## zinc-blende InP, indium-on-phosphorus antisite, charge +3, spin 1/2, about Cs symmetry, nucleus: In with 4 P at 2.54 to 2.61 Å, 5.8 Å from the atom with the most spin, mean of 2 alike
PBEsol on HSE06 geometries results
remark: this charge is never the stable one; the isotropic part lacks core polarization
isotropic ¹¹⁵In hyperfine coupling a: 69.2 MHz
axial ¹¹⁵In hyperfine coupling b (A∥ = a + 2b): 8.68 MHz

## bixbyite In2O3, iridium replacing indium, charge +3, spin 3/2, on the In site with 6 O at a mean 2.18 Å, about S6 symmetry, nucleus: In with 6 O at 2.16 to 2.24 Å, 5.08 Å from the atom with the most spin, mean of 6 alike
DD-PBE0 on HSE06 geometries results
remark: the isotropic part lacks core polarization
isotropic ¹¹⁵In hyperfine coupling a: -3.85 MHz
axial ¹¹⁵In hyperfine coupling b (A∥ = a + 2b): 0.10 MHz

## ZnGaInO4 (space group P2/m), rhenium replacing gallium, Ga and Zn ordered in rows, charge +2, spin 1, about Cs symmetry, nucleus: In with 6 O at 2.15 to 2.31 Å, 3.69 Å from the atom with the most spin
HSE results
remark: the isotropic part lacks core polarization
isotropic ¹¹⁵In hyperfine coupling a: 22.8 MHz
axial ¹¹⁵In hyperfine coupling b (A∥ = a + 2b): 1.95 MHz

## wurtzite GaN (space group P63mc), In on Ga's site next to Mn on Ga's site, charge +2, spin 1, about C1 symmetry, nucleus: In with 4 N at 2.08 to 2.18 Å, part of the defect, 3.25 Å from the atom with the most spin
DD-PBE0 on HSE06 geometries results
remark: the isotropic part lacks core polarization
isotropic ¹¹⁵In hyperfine coupling a: 42.1 MHz
axial ¹¹⁵In hyperfine coupling b (A∥ = a + 2b): 3.41 MHz